Task: estimate the DFT-r2SCAN result for Ge3N4 (space group P31c).
Answer: average vibrational frequency of the germanium atoms 288 1/cm and average vibrational frequency of the nitrogen atoms 618 1/cm

Q: What does DFT-r2SCAN give for FGaO4S (space group P-1)?
A: The average vibrational frequency of the gallium atoms is 237 1/cm, the average vibrational frequency of the sulfur atoms is 706 1/cm, the average vibrational frequency of the oxygen atoms is 538 1/cm and the average vibrational frequency of the fluorine atoms is 339 1/cm.

Task: estimate the r2SCAN+rVV10 result for NaLaSe2 (space group R-3m).
Answer: average vibrational frequency of the sodium atoms 135 1/cm, average vibrational frequency of the lanthanum atoms 111 1/cm and average vibrational frequency of the selenium atoms 123 1/cm

Task: estimate the DFT-r2SCAN result for Ti3O (space group P312).
Answer: average vibrational frequency of the titanium atoms 245 1/cm and average vibrational frequency of the oxygen atoms 433 1/cm